{"compound": "sapphire (aluminum(III) oxide)", "system": "C_Al-C_O associate, charge +3, C1 symmetry, local vibrational mode: the highest of 4, shared by the defect's C and C", "method": "DFT (r2SCAN)", "remark": "its lab check passed, but had no case like this; the structure may be metastable in r2SCAN", "harmonic wavenumber ν̃ [cm^-1]": 1311, "harmonic frequency with both ¹²C atoms of the defect replaced by ¹³C [cm^-1]": 1264}
{"compound": "indium gallium zinc oxide", "space_group": "P2/m, No. 10", "system": "Sn_In-Oᵢ associate, Ga and Zn ordered in rows, charge +1, C1 symmetry, local vibrational mode: the only one, mainly a stretch of O-O", "method": "PBEsol at r²SCAN's lattice", "remark": "its lab check passed, but had no case like this; the structure may be metastable in r2SCAN", "harmonic wavenumber ν̃ [cm^-1]": 980}
{"compound": "zinc-blende AlAs", "space_group": "F-43m", "system": "vacancy of As next to interstitial H, charge -2, Cs symmetry, local vibrational mode: the 4th highest of 4, mostly of atoms other than the defect's H, in a phonon gap", "method": "DFT (r2SCAN)", "remark": "its lab check passed, but had no case like this", "harmonic wavenumber ν̃ [cm^-1]": 285}
{"compound": "amorphous SiO2 with 4.1 OH per nm²", "system": "band of the antisymmetric deformation of CH3 bonded to O (4 modes per cell) at the reacting site after the step O-H* + Si(nPr)(OMe)3 → O-Si(nPr)(OMe)2* + MeOH, 1.5 nm² cell", "method": "DFT (PBEsol)", "remark": "such values missed their lab check in r2SCAN+rVV10; one small patch, and a learned potential made the glass; the product may have lower forms", "intensity-weighted band center in the harmonic approximation [cm^-1]": 1430}
{"compound": "beta-trisilicon tetranitride", "space_group": "P6₃/m, No. 176", "system": "P_Si-Va_Si associate, charge -3, Cs symmetry, local vibrational mode: the highest of 3 found about its light atoms, mainly a stretch of N-P", "method": "RPBE at r²SCAN's lattice", "remark": "further local modes may be missing", "harmonic wavenumber ν̃ [cm^-1]": 1426}
{"compound": "hydrogen-terminated silicon (100)-(2×1) with one hydrogen atom at each end of every dimer", "system": "band of the skeletal bend at N bonded to two C and Hf (mixed with the skeletal bend at Hf bonded to three N and Si; the higher in wavenumber of 2 such; 2 modes per cell) at the reacting site after the step Si-H* + Hf(NEtMe)4 → Si-Hf(NEtMe)3* + HNEtMe, 1.2 nm² cell", "method": "DFT (PBEsol)", "remark": "the product may have lower forms", "intensity-weighted band center in the harmonic approximation [cm^-1]": 405}
{"compound": "baddeleyite-type hafnium(IV) oxide", "system": "Nb_Hf-Nᵢ associate, charge +4, C1 symmetry, local vibrational mode: the highest of 2", "method": "DFT (r2SCAN)", "remark": "its lab check passed, but had no case like this", "harmonic wavenumber ν̃ [cm^-1]": 1009, "harmonic vibrational frequency with the defect's ¹⁴N replaced by ¹⁵N [cm^-1]": 985}
{"compound": "alpha-gallium mononitride", "system": "Fe_Ga-Si_Ga associate, charge +1, C1 symmetry, local vibrational mode: the 5th highest of 7, in a phonon gap", "method": "DFT (r2SCAN)", "remark": "its lab check passed, but had no case like this", "harmonic wavenumber ν̃ [cm^-1]": 398, "harmonic frequency with the defect's ²⁸Si replaced by ³⁰Si [cm^-1]": 392}
{"compound": "wurtzite AlN", "space_group": "P63mc", "system": "interstitial H next to interstitial N, charge -2, Cs symmetry, local vibrational mode: the 3rd highest of 4", "method": "HSE06 at r²SCAN's lattice", "ω_harm (72-site cell, 1 k-point) [cm^-1]": 1180}
{"compound": "2H-tungsten(IV) selenide", "system": "P_Se-Hᵢ associate, 2H polytype, at the measured lattice, charge 0, C3v symmetry, local vibrational mode: the 3rd highest of 4", "method": "hybrid DFT (HSE06)", "harmonic wavenumber ν̃ [cm^-1]": 416}
{"compound": "4H-carborundum", "space_group": "P6₃mc, No. 186", "system": "Mg_Si-Cᵢ associate, 4H polytype, charge 0, C1 symmetry, local vibrational mode: the 2nd highest of 2, an asymmetric Si-C-Si stretch, in a phonon gap", "method": "RPBE at r²SCAN's lattice", "remark": "its lab check passed, but had no case like this; the structure may be metastable in r2SCAN", "harmonic wavenumber ν̃ [cm^-1]": 701}
{"compound": "gaseous CrO(OH)⁻", "system": "quintet, anion of: hydroxooxochromium", "method": "ωB97X-D3(BJ)", "harmonic frequency ω_1 (of 6 modes, lowest first) [cm^-1]": 153, "harmonic frequency ω_2 (of 6 modes, lowest first) [cm^-1]": 292, "harmonic frequency ω_3 (of 6 modes, lowest first) [cm^-1]": 559, "harmonic frequency ω_4 (of 6 modes, lowest first) [cm^-1]": 580, "harmonic frequency ω_5 (of 6 modes, lowest first) [cm^-1]": 875, "harmonic frequency ω_6 (of 6 modes, lowest first) [cm^-1]": 3888}
{"compound": "HfZrO4", "space_group": "Pc", "system": "F on O's site next to interstitial H, polar orthorhombic phase, Hf and Zr in alternate (001) planes, charge -2, at a 3-fold site of O, C1 symmetry, local vibrational mode: the 2nd highest of 3", "method": "PBEsol at r²SCAN's lattice", "ω_harm (96-site cell, 1 k-point) [cm^-1]": 1262}
{"compound": "diamond(111), with one H on each top C atom", "system": "band of the Mo-Cl stretch of Cl bonded to Mo (mixed with the skeletal bend at Mo bonded to C, Cl and two O; one mode per cell) at the reacting site after the step C-H* + MoO2Cl2 → C-MoO2Cl* + HCl, 0.9 nm² cell", "method": "DFT (PBEsol)", "remark": "the product may have lower forms", "band position (harmonic approximation) [cm^-1]": 415}
{"compound": "gaseous TiHCl2⁺", "system": "singlet, cation of: dichlorohydridotitanium", "method": "ωB97X-D3(BJ)", "remark": "a ground state's spin is unsure", "harmonic frequency ω_1 (of 6 modes, lowest first) [cm^-1]": 131, "harmonic frequency ω_2 (of 6 modes, lowest first) [cm^-1]": 370, "harmonic frequency ω_3 (of 6 modes, lowest first) [cm^-1]": 513, "harmonic frequency ω_4 (of 6 modes, lowest first) [cm^-1]": 539, "harmonic frequency ω_5 (of 6 modes, lowest first) [cm^-1]": 628, "harmonic frequency ω_6 (of 6 modes, lowest first) [cm^-1]": 1955}
{"compound": "bixbyite diindium trioxide", "space_group": "Ia3̄, No. 206", "system": "point defect Nᵢ, charge +3, C2 symmetry, local vibrational mode: the 2nd highest of 3, an asymmetric O-N-O stretch", "method": "RPBE at r²SCAN's lattice", "remark": "its lab check passed, but had no case like this", "harmonic wavenumber ν̃ [cm^-1]": 1171}
{"compound": "magnesium monoxide", "space_group": "Fm3̄m, No. 225", "system": "B_Mg-Hᵢ associate, charge +2, Cs symmetry, local vibrational mode: the 3rd highest of 7", "method": "RPBE at r²SCAN's lattice", "remark": "its lab check passed, but had no case like this", "harmonic wavenumber ν̃ [cm^-1]": 1133}
{"compound": "zinc blende gallium monoarsenide", "space_group": "F4̄3m, No. 216", "system": "B_Ga-Va_Ga associate, charge -3, Cs symmetry, local vibrational mode: the highest of 3", "method": "HSE06 at r²SCAN's lattice", "ω_harm (64-site cell, 1 k-point) [cm^-1]": 564}
{"compound": "C-type yttrium sesquioxide", "system": "Al_Y-Hᵢ associate, charge +1, C1 symmetry, local vibrational mode: the 4th highest of 6", "method": "DFT (r2SCAN)", "remark": "its lab check passed, but had no case like this; the structure may be metastable in r2SCAN; may lie within the host's longitudinal optical band", "harmonic wavenumber ν̃ [cm^-1]": 644}
{"compound": "monoclinic zirconium(IV) oxide", "space_group": "P2₁/c, No. 14", "system": "Ti_Zr-Oᵢ associate, charge +2, C1 symmetry, local vibrational mode: the only one", "method": "RPBE at r²SCAN's lattice", "remark": "its lab check passed, but had no case like this", "harmonic wavenumber ν̃ [cm^-1]": 812}
{"compound": "Si₀.₅Ge₀.₅(100)-(2×1):H (one H bonded to each dimer atom)", "system": "gain peak (mostly the rock of CH3 bonded to N; the lower in wavenumber of 2 such) in the infrared difference spectrum (after less before, reacting groups only, field normal to the surface, 20 cm-1 line width) of the step Si-H* + Hf(NMe2)4 → Si-Hf(NMe2)3* + HNMe2, 1.2 nm² cell", "method": "r²SCAN+rVV10", "remark": "one random arrangement of the alloy; the product may have lower forms", "band position (harmonic approximation) [cm^-1]": 1149}
{"compound": "monoclinic gallium sesquioxide", "system": "Be_Ga-C_O associate, charge +3, at a 6-fold site of Ga and a 4-fold site of O, C1 but nearly Cs symmetry, local vibrational mode: the highest of 3, an asymmetric O-C-O stretch", "method": "HSE06 at r²SCAN's lattice", "remark": "its lab check passed, but had no case like this", "harmonic wavenumber ν̃ [cm^-1]": 1418}
{"compound": "gaseous IrH2Cl⁺", "system": "doublet, cation of: chlorodihydridoiridium", "method": "ωB97X-D3(BJ)", "harmonic frequency ω_1 (of 6 modes, lowest first) [cm^-1]": 498, "harmonic frequency ω_2 (of 6 modes, lowest first) [cm^-1]": 592, "harmonic frequency ω_3 (of 6 modes, lowest first) [cm^-1]": 635, "harmonic frequency ω_4 (of 6 modes, lowest first) [cm^-1]": 783, "harmonic frequency ω_5 (of 6 modes, lowest first) [cm^-1]": 2454, "harmonic frequency ω_6 (of 6 modes, lowest first) [cm^-1]": 2496}
{"compound": "gaseous CuCl(OH)", "system": "name: chloro(hydroxo)copper", "method": "ωB97X-D3(BJ)", "harmonic frequency ω_1 (of 6 modes, lowest first) [cm^-1]": 71, "harmonic frequency ω_2 (of 6 modes, lowest first) [cm^-1]": 150, "harmonic frequency ω_3 (of 6 modes, lowest first) [cm^-1]": 411, "harmonic frequency ω_4 (of 6 modes, lowest first) [cm^-1]": 673, "harmonic frequency ω_5 (of 6 modes, lowest first) [cm^-1]": 713, "harmonic frequency ω_6 (of 6 modes, lowest first) [cm^-1]": 3864}